First-principles data

(110) Pd8Pt2Rh surface [C2/m], 11.2 Å film
functional: PBEsol
electron work function: 5.13 eV

(001) Nb8Ta3 surface [C2/m], 12.4 Å film
functional: HSE12
electron work function: 3.70 eV

TiRuAgAl [I-4m2], (100) surface, 5.6 Å film
functional: PBEsol
electron work function: 4.45 eV

TaPt2, (001) film, about 8 Å thick ({11-20} on the underlying hexagonal axes), with Al for the outermost Ta
functional: optB88-vdW
electron work function: 4.82 eV

(10-11) Ag3Te surface [P63/mmc], 10.6 Å film
functional: r2SCAN+SOC
electron work function: 4.54 eV

YCo2AlC [Cmcm], (100) surface, 7.6 Å film
functional: HSE06
electron work function: 4.13 eV

Ni4Zn [I4/m], (110) surface, 11.8 Å film
functional: r2SCAN
electron work function: 4.37 eV

(001) Mo6W5V surface [Immm], 13.3 Å film
functional: HISS
electron work function: 4.83 eV

(100) Fe2UCSi surface [Cmcm], 7.3 Å film
functional: r2SCAN
remark: doubtful: the cells may be in different spin or electronic states, so their differences needn't come from the stated change
electron work function: 4.20 eV

CoPt3Ni2 [Cmmm], (010) surface, 5.7 Å film
functional: r2SCAN
electron work function: 5.18 eV

(110) platinum digermanide surface [Pnnm], 8.5 Å film
functional: WC
electron work function: 4.23 eV

Y3Te2S2 [C2/m], (001) surface, 21.5 Å film
functional: r2SCAN+rVV10
electron work function: 4.17 eV